We ran PET-MAD-S 1.6 (machine-learned potential) on ZnHg3S2Te2 (space group R3m) and found that its lowest zone-centre optic mode frequency (negative when imaginary) is 18.08 cm^-1. We ran PET-OMat-S (machine-learned potential) on Hf2ZnN (space group Cmcm) and found that its lowest zone-centre optic mode frequency (negative when imaginary) is 85.74 cm^-1. We ran DFT (r2SCAN) on CsGdO2 (space group No. 194) and found that its lowest zone-centre optic mode frequency (negative when imaginary) is 34.85 cm^-1. When PtAg8 (space group I4/mmm) is calculated with EAM (force field), the lowest zone-centre optic mode frequency (negative when imaginary) is 75.34 cm^-1. When Zr2PdAs3 (space group P-4m2) is calculated with DFT (r2SCAN), the lowest zone-centre optic mode frequency (negative when imaginary) is 62.01 cm^-1. When ScY4Zn6Zr (space group No. 12) is calculated with DFT (PBEsol), the lowest zone-centre optic mode frequency (negative when imaginary) is 66.06 cm^-1. We ran DFT (PBEsol) on Cd2S5Se3Zn6 (space group No. 156) and found that its lowest zone-centre optic mode frequency (negative when imaginary) is 21.28 cm^-1. When Mn8Pd (space group No. 139) (in the unit cell of PdNi8) is calculated with PET-OMat-S (machine-learned potential), the lowest zone-centre optic mode frequency (negative when imaginary) is 130.9 cm^-1. We ran r²SCAN+D3(BJ) on seleninyl fluoride (space group No. 29) and found that its lowest zone-centre optic mode frequency (negative when imaginary) is 44.83 cm^-1. When bismuth tetratitanate (space group No. 12) (uniaxially strained by -0.5% along [010]) is calculated with hybrid DFT (HSE06), the lowest zone-centre optic mode frequency (negative when imaginary) is -58.16 cm^-1. When RhAu (space group I41/amd) is calculated with DFT (r2SCAN), the lowest zone-centre optic mode frequency (negative when imaginary) is 121.2 cm^-1. We ran SG4 on potassium azide (space group No. 166) and found that its lowest zone-centre optic mode frequency (negative when imaginary) is 120.8 cm^-1. When BaO6SrWZn (space group No. 216) is calculated with DFT (r2SCAN), the lowest zone-centre optic mode frequency (negative when imaginary) is -66.39 cm^-1. We ran DFT (r2SCAN) on ZnHgTi2O6 (space group R3) (-1.2% uniaxial strain along [0001]) and found that its lowest zone-centre optic mode frequency (negative when imaginary) is 87.81 cm^-1, its average electronic part of the relative permittivity is 5.846, its zero-frequency electronic refractive index (directional average) is 2.418 and its birefringence (n_e − n_o) is -0.213. We ran MACE-MPA-0 (machine-learned potential) on Ag3Cd2BiO6 (space group C2/m) (-1% biaxial strain in the (010) plane) and found that its lowest zone-centre optic mode frequency (negative when imaginary) is 31.71 cm^-1. When antiperovskite Sc3InN (space group Pm-3m) (-3.6% uniaxial strain along [110], other dimensions held) is calculated with DFT (PBEsol), the lowest zone-centre optic mode frequency (negative when imaginary) is 154.7 cm^-1. When SiWZr (space group No. 69) is calculated with PET-OMat-S (machine-learned potential), the lowest zone-centre optic mode frequency (negative when imaginary) is 103.2 cm^-1. When S2SeTe2Zn5 (space group No. 8) is calculated with hybrid DFT (HSE06), the lowest zone-centre optic mode frequency (negative when imaginary) is 52.67 cm^-1. When Cs2H9Mg3Rb (space group No. 166) (uniaxially strained by -3% along [11-20]) is calculated with LC-ωPBE, the lowest zone-centre optic mode frequency (negative when imaginary) is 59.59 cm^-1. When VRhSb (space group F-43m) (at 2.5 GPa) is calculated with DFT (PBEsol), the lowest zone-centre optic mode frequency (negative when imaginary) is 208.0 cm^-1. We ran DFT (PBEsol) on Rh3Ru (space group No. 139) and found that its lowest zone-centre optic mode frequency (negative when imaginary) is 178.7 cm^-1, its phonon-limited basal-plane resistivity at 300 K is 6.837 micro-ohm cm, its c-axis electron-phonon resistivity at 300 K is 8.057 micro-ohm cm, its EPC constant λ is 0.471 and its electron MFP at 300 K is 6.104 nm. When AlGa2In3Sb6 (space group No. 115) is calculated with DFT (PBEsol), the lowest zone-centre optic mode frequency (negative when imaginary) is 32.86 cm^-1, the isotropic average of the lattice thermal conductivity tensor at 300 K is 10.54 W/(m K), the κ_L perpendicular to c at 300 K is 11.64 W/(m K), the c-axis component of the lattice thermal conductivity tensor at 300 K is 8.342 W/(m K) and the directionally averaged lattice thermal conductivity at 300 K without isotope scattering is 10.62 W/(m K). We ran DFT (PBEsol) on NaLiSn2Br6 (space group R3) and found that its lowest zone-centre optic mode frequency (negative when imaginary) is 39.60 cm^-1, its average electronic part of the relative permittivity is 4.843 and its zero-frequency electronic refractive index (directional average) is 2.201. When CMo4N2Si (space group No. 25) is calculated with PET-OMat-S (machine-learned potential), the lowest zone-centre optic mode frequency (negative when imaginary) is 126.7 cm^-1.